Crystal, Symmetry, Case, Theory, Remark, Result
Ba₅ZrN₄F₂, #38, hole carriers, r2SCAN with spin–orbit coupling, "The undoped crystal's own electrons and holes change the coefficient by 10 μV/K or more up to 10¹⁸ per cm³ at 900 K, and the second set's often at heavier doping and lower temperature too. Those values hang on the gap, and on giving electrons and holes the same relaxation time. r2SCAN usually makes a gap too narrow. HSE06 gives these bands a gap of 1.81 eV", highest power factor over relaxation time (300 K) 8.9 ×10¹⁰ W/(m K² s); highest power factor over relaxation time (600 K) 23 ×10¹⁰ W/(m K² s); highest power factor over relaxation time (900 K) 31 ×10¹⁰ W/(m K² s)
BaPdV₂O₈, #147, at 300 kelvin, r²SCAN, -, median free path (heat carriers) 10 nm; median speed (heat carriers) 2.3 km/s; median lifetime (heat carriers) 4.8 ps
Na₂TiF₆, #150, -, r²SCAN, -, strongest infrared line 554 cm-1; strongest infrared line's intensity 1320 km/mol; total infrared intensity 2727 km/mol; highest polar longitudinal frequency 679 cm-1
LiH2PO3, Pna21, -, r²SCAN, -, volume 10 Å³ per atom
Hg₂SnSe₄, #82, -, r2SCAN with spin–orbit coupling, "The undoped crystal's own electrons and holes change the coefficient by 10 μV/K or more up to 10¹⁸ per cm³ at 600 K and up to 10¹⁹ at 900 K, and the second set's often at heavier doping and lower temperature too. Those values, of which some even have their sign reversed, hang on the gap, and on giving electrons and holes the same relaxation time. r2SCAN usually makes a gap too narrow. HSE06 gives these bands a gap of 0.91 eV", "undoped conductivity over relaxation time (a, 300 K) 7.1e-05 ×10¹⁸ per Ω m s; undoped conductivity over relaxation time (a, 600 K) 0.027 ×10¹⁸ per Ω m s; undoped conductivity over relaxation time (a, 900 K) 0.25 ×10¹⁸ per Ω m s; undoped conductivity over relaxation time (c, 300 K) 5.6e-05 ×10¹⁸ per Ω m s; undoped conductivity over relaxation time (c, 600 K) 0.022 ×10¹⁸ per Ω m s; undoped conductivity over relaxation time (c, 900 K) 0.22 ×10¹⁸ per Ω m s"
RuAsP, Pmn21, at 300 K, r²SCAN, -, lattice thermal conductivity (a) 34 W/(m K); lattice thermal conductivity (b) 30 W/(m K); lattice thermal conductivity (c) 33 W/(m K)
B20 PtAl, P213, "Pt 4f core level, reference: platinum, in space group 225", r²SCAN, -, binding energy from the Fermi level 72.21 eV; binding energy shift 1.14 eV; initial state part of the shift 0.29 eV; screening part of the shift 0.85 eV
SrScSi₄N₇, #186, -, r²SCAN, -, refractive indices for light polarised (across c) 2.215; refractive indices for light polarised (along c) 2.217
Sr₂CdWO₆, #14, hole carriers, HSE06 with spin–orbit coupling, -, Seebeck coefficient at 300 K (doping 1e+18 per cm³) 640 μV/K; Seebeck coefficient at 300 K (doping 1e+19 per cm³) 447 μV/K; Seebeck coefficient at 300 K (doping 1e+20 per cm³) 282 μV/K; Seebeck coefficient at 300 K (doping 1e+21 per cm³) 156 μV/K
SiTe, #36, at 300 kelvin, r2SCAN+rVV10, -, lattice thermal conductivity 9.5 W/(m K); isotopically pure lattice thermal conductivity 10 W/(m K); lattice thermal conductivity in 100 nm grains 6.5 W/(m K); lattice thermal diffusivity 7.4 mm²/s; isochoric heat capacity 1.29 MJ/(m³ K); heat capacity weighted anharmonic linewidth percent of frequency 0.77
SrZnMnF₆, #149, at 300 kelvin, r2SCAN+U, -, lattice thermal conductivity (a) 2.9 W/(m K); lattice thermal conductivity (b) 2.9 W/(m K); lattice thermal conductivity (c) 2.5 W/(m K)
cubic vacancy-ordered double perovskite Rb₂SnI₆, -, -, HSE06 with spin–orbit coupling, -, undoped Seebeck coefficient (300 K) -505 μV/K; undoped Seebeck coefficient (600 K) -272 μV/K; undoped Seebeck coefficient (900 K) -202 μV/K